Calculated properties

Formula  Space group  Case  Theory  Remark  Result
Sr3ZrTi2O9  P-3m1  +1.5% shear strain between [11-20] and [0001]  MACE-MPA-0+D3(BJ) (machine-learned potential)  -  ΔE vs. the undeformed cell 0.981 meV/atom; shearing stress (τ) 1.634 GPa
monoclinic YSc2InN4  P2/m  -  PBEsol  -  calculated minimum direct band gap 0.694 eV
tetragonal ordered Sc0.6Ga0.4N  I4/mmm  -  HSE06  -  calculated energy band gap 1.56 eV
tetragonal CuSn2SbCl8  P4mm  -  PBE  -  direction-averaged hole mass mh (harmonic mean) 1.111 mₑ
orthorhombic ordered TaGa0.5Al0.5  Pmmm  -1.5% biaxial strain in the (001) plane  LDA  -  electronic density of states near the Fermi level (within about 0.2 eV) 0.396 states/eV per atom; average electron speed at the Fermi level 5.697 10⁵ m/s
trigonal InBP2  P-3m1  on the lattice of ScBP2  r²SCAN  -  electronic density of states near the Fermi level (within about 0.2 eV) 0.332 states/eV per atom
hexagonal TiWN2  P-6m2  +1% biaxial strain in the (0001) plane  r²SCAN  doubtful: the average over energy may be far from the value at the Fermi level itself, and can even change the other way  electronic density of states near the Fermi level (within about 0.2 eV) 0.430 states/eV per atom
hexagonal Y2MnCoO6  P-6m2  -  PBEsol  not the ground state  E_f -2.45 eV/atom
orthorhombic Fe2IrPdNi4  Pmmm  -  PET-OMat-S (machine-learned potential)  -  V/N 12.2 A^3/atom
NiTi2  Fm-3m  -  PBEsol  -  c44 5.19 GPa; ν (Hill average) 0.459; longitudinal acoustic velocity (polycrystalline average) 5.182 km/s; isotropic aggregate VS 1.421 km/s; Debye characteristic temperature from elastic data 191.6 K
MoPt2-type VPt2  Immm  +2.4% biaxial strain in the (100) plane, other dimensions held  PBE  -  electronic density of states near the Fermi level (within about 0.2 eV) 0.745 states/eV per atom; average electron speed at the Fermi level 4.425 10⁵ m/s; ΔE vs. the undeformed cell 28.78 meV/atom; mean in-plane stress σ∥ (positive = tensile) 12.21 GPa
trigonal WMoS3Se  P3m1  -1.5% biaxial strain in the (0001) plane  rev-vdW-DF2  -  V/N 18.4 A^3/atom
tetragonal Pb2HfTiO6  I4/m  -  PBEsol  -  V/N 12.8 A^3/atom
tetragonal GaSb2PAs2  I-4m2  -  PBE  -  E_f 0.17 eV/atom
WMoS4  -  sheet  MS2  -  electron affinity 4.12 eV
hexagonal BaZnGeSb2  P-6m2  -  TPSS  doubtful: it includes the strain energy of another functional's geometry  E_f -0.30 eV/atom
orthorhombic TiNbGa2  Pmmm  -2.25% biaxial strain in the (001) plane  PBEsol  -  V/N 15.1 A^3/atom
tetragonal Zr2CdP2  P4mm  at 10 GPa  PBEsol  -  a 4.285 Å; cell parameter along the c axis 5.816 Å; calculated density 5.548 g/cm3; mean nearest-neighbour (NN) spacing 2.482 Å; ⟨dNN⟩ (Zr site, 4-fold coordination) 2.564 Å
WSb  P63/mmc  on the lattice of CrSb  RPBE  doubtful  average electron speed at the Fermi level 3.164 10⁵ m/s
cubic indium nitride  F-43m  +3% uniaxial strain along [110], other dimensions held  PBE  -  ΔE vs. the undeformed cell 9.110 meV/atom; uniaxial stress (tension positive) 5.822 GPa
rhombohedral Sc5Al2N7  R-3m  -  PET-OMat-S (machine-learned potential)  -  arithmetic mean of the Voigt and Reuss shear moduli 146.6 GPa; Young's modulus E in the Hill approximation 354.4 GPa; c11 408.0 GPa; c12 113.8 GPa; c13 81.48 GPa; c33 455.7 GPa
tetragonal BaCu2PCl  I4mm  -  PET-OMat-S+D3(BJ) (machine-learned potential)  -  wavenumber of the lowest-lying optical phonon at the Brillouin zone centre (negative if imaginary) 50.21 1/cm
orthorhombic CoAg3  Pmm2  +3% uniaxial strain along [100], other dimensions held  PBEsol  doubtful  average electron speed at the Fermi level 2.426 10⁵ m/s
orthorhombic Co2PtPd  Pmmm  spins ferromagnetic  PBE  -  a 2.679 Å; length of lattice vector b 3.732 Å; cell parameter along the c axis 5.362 Å; calculated density 12.99 g/cm3; mean nearest-neighbour (NN) spacing 2.651 Å